r2SCAN run on CoSi(100) surface in P2₁3, no. 198, B20 structure, 17.5 Å slab, relaxed in the 1×1 cell, cut between atomic planes 1.28 Å apart, with Co and Si outermost on both sides, for the Co atom 0.03 Å below the outermost atom (remark: r2SCAN probably overstates the clean faces' magnetism) finished: outward relaxation relative to the bulk-terminated position = -0.08 Å, in-plane displacement from the bulk position = 0.08 Å, q_Bader = -0.41 e, shortest cobalt-silicon distance = 2.264 Å, atomic magnetic moment = 0.84 μ_B
transition-state theory on r²SCAN+rVV10 run on α-cristobalite SiO₂(101) surface with 4.9 single silanol groups/nm², reaction O-AlMe2* + glycol → O-AlMe(OCH2CH2OH)* + CH4 (co-reactant's ligand exchange; following O-H* + AlMe3 → O-AlMe2* + CH4; the grafted Al is bonded to one O and one OH of the surface), 1.63 nm² surface cell (remark: this method missed its lab check on barriers) finished: log10 of the first-order rate constant in s⁻¹ for barrier crossing from the adsorbed state at 100 °C = 3.7, log10 of the first-order rate constant in s⁻¹ for barrier crossing from the adsorbed state at 200 °C = 5.4, log10 of the first-order rate constant in s⁻¹ for barrier crossing from the adsorbed state at 300 °C = 6.5, log10 of the first-order rate constant in s⁻¹ for barrier crossing from the adsorbed state at 400 °C = 7.3
HSE06 run on α-Al₂O₃, Tc-on-Al substitution (Tc_Al), minimum-energy configuration at every charge state (remark: the supercell may bias an open shell's anisotropy; not checked against measurements) finished: lowest principal value of the force dipole tensor at defect charge q = 0 (positive when it dilates the crystal) = 10.8 eV, median of the three elastic dipole tensor eigenvalues for the defect with charge 0 (positive when the crystal tends to expand) = 12.4 eV, largest principal value of the elastic dipole tensor in charge state 0 (positive for lattice expansion) = 13.3 eV
r2SCAN run on amorphous In-Ga-Zn oxide (In:Ga:Zn = 1:4:1), O atom (bonded to 1 In, 2 Ga and 1 Zn; 3.81 Å from the defect) at an O vacancy (charge 0; the missing O was bonded to 3 Ga; nearest metals Ga at 2.2 Å, Ga at 2.3 Å, Ga at 2.3 Å, Zn at 2.8 Å and Ga at 3.1 Å) (remark: not checked against measurements; a learned potential made the glass; includes a lasting rearrangement of the glass; with the core hole its sign may differ) finished: O 1s binding energy shift in the initial-state approximation, relative to the O mean in the pristine film = 0.18 eV, initial-state chemical shift of the O 1s XPS binding energy from the same atom's defect-free value = -0.13 eV
DD-r²SCAN + one-dimensional multiphonon theory with HSE06 coupling run on monoclinic HfO2 in P21/c, Lu on Hf's site next to a vacancy of O, on the O site with 3 Hf neighbours at a mean 2.08 Å, net spin 1 μB at charge 0 and 0 μB at charge -1 (remark: such values missed their lab check badly, and real capture can be far faster) finished: direct multiphonon-emission cross section for conduction-band electron capture at 300 K, q = 0 = 4.7e-17 cm²
r²SCAN+rVV10 run on planar-constrained hexagonal h-ZnO with 25% of the cations replaced by Ca, epitaxially strained to the (0001) plane of the wurtzite phase at +1% biaxial strain, single Zn₃₆Ca₁₂O₄₈ SQS finished: cell volume per cation = 23.84 Å³, lattice parameter ratio c/a = 1.396, mean in-plane stress (tensile positive) = -9.4 GPa
r²SCAN+rVV10 on rescaled rev-vdW-DF2 geometries run on Sn on one N site 4.3 Å below the TiN(100) surface (remark: the same calculation in rev-vdW-DF2 missed its lab check on pure metals) finished: substitution energy (Sn taken from solid α-Sn, N returned to gaseous NH3 minus 3/2 H2) = 11.42 eV
HSE06 run on O vacancy with added H and F near the interface of orthorhombic Hf0.5Zr0.5O2(100) on amorphous SiO2, within orthorhombic-phase Hf₀.₅Zr₀.₅O₂ at a distance of 0.3 Å from interface 1 (remark: one site in one model) finished: spin-only total magnetic moment of the supercell, charge state +2 = 0.00 μ_B
r2SCAN run on Be in P6₃/mmc, no. 194, under (101̄0)[1̄21̄0] shear, all other stress components relaxed finished: strain energy at 14.9% shear strain = 66.8 meV/atom, strain energy at 16.2% shear strain = 75.9 meV/atom, strain energy at 17.5% shear strain = 84.9 meV/atom
RPBE//r²SCAN+rVV10 run on fluorinated m-HfO₂(1̄11), F areal density 18.3 × 10¹⁴ cm⁻², reaction Hf(N2H4)* + N2H4(g) → Hf(N2H4)2* at a top Hf atom (originally bonded to 6 F; already out on the surface, 6.3 Å from its lattice site), rebuilt surface structure, A_cell = 1.31 nm² (remark: not checked against measurements; the surface has many rebuilt forms, and lower ones may exist; the surface is metastable, as it has a lower form) finished: reaction energy of ligand uptake = -1.14 eV
r2SCAN run on Ru in P63/mmc, H-N pair (interstitial H and interstitial N), 96-site supercell, 3.51 Å apart, sharing 1 host neighbour, H beside 6 Ru, N beside 6 Ru finished: excess relaxation volume of the pair over the two separated defects combined = 0.0 Å³, greatest distance moved by a host atom = 0.13 Å, H Bader charge = -0.20 e, shortest hydrogen-ruthenium distance = 1.90 Å, N Bader charge = -1.09 e, shortest nitrogen-ruthenium distance = 2.00 Å
r2SCAN run on amorphous-phase Ga₂O₃, O vacancy holding one H (charge +1) (remark: not checked against measurements; a learned potential made the glass; with the core hole its sign may differ; some sites include a lasting rearrangement of the glass) finished: 1σ scatter of initial-state O 1s core-level binding-energy shifts over 24 sites, each averaged over the O within 4 Å of the defect, with respect to the same atoms in the defect-free structure = 0.10 eV
r2SCAN run on HfSiO4 in I41/amd, Co on Hf's site, in its lowest form at each charge (remark: the supercell may bias an open shell's anisotropy; a doubtful electronic state; not checked against measurements) finished: dE_f/dε for biaxial strain in the (001) plane, tension positive, q = 0 = 136 meV/%, minimum ∂E_form/∂ε over orientations, uniaxial tension along [100] with lateral relaxation, charge state 0 = 64 meV/%, maximum ∂E_form/∂ε over orientations, uniaxial tension along [100] with lateral relaxation, charge state 0 = 64 meV/%
PBEsol with spin–orbit coupling + Landauer transport run on Ti at the Σ3 STGB (boundary plane (111), tilt axis [11̄0]) in bcc W, substitutional at W site, 5.75 solute atoms/nm² (remark: the same calculation in r2SCAN missed its lab check on pure metals' clean boundaries; the solute hardly binds there; the solute's site lies off the boundary plane; the functionals differ widely on the added resistance; may not be converged) finished: change in specific resistance relative to the clean grain boundary = 0.52 fΩ m², specific resistance (resistance × area) = 1.96 fΩ m², 1 − T̄ (T̄ = mean electron transmission probability) = 60.9 %, G/A (Landauer) = 0.3101 ×10¹⁵ S/m²
rev-vdW-DF2//r²SCAN+rVV10 run on (110) surface of MgF₂, ligand transfer F* + BCl3 → Cl* + BFCl2, which hands Cl to a top Mg atom (originally bonded to 5 F), surface unit cell of 1.58 nm² (remark: not checked against measurements; the ligand ends on another atom) finished: ΔE from the most strongly bound state found to the isolated products = 0.74 eV
RPBE on rescaled r²SCAN geometries run on RuAl in Pm3̄m, no. 221, pair of substitutional titanium (replacing aluminum) and interstitial carbon atoms, CsCl structure type, 108-site supercell model, r = 3.39 Å, 2 common host neighbors, C next to 2 Al and 4 Ru (remark: not checked against measurements) finished: binding energy E_b (positive values indicate an attractive interaction) = -0.008 eV